Computed values

| Formula | Symmetry | Method | Lattice parameter a [Å] | b [Å] | Length of lattice vector c [Å] | Angle β between the conventional lattice vectors a and c [°] |
|---|---|---|---|---|---|---|
| monoclinic LiGaVO<sub>4</sub> | C2/c | PBE+U | 8.240 | 8.602 | 5.874 | 134.4 |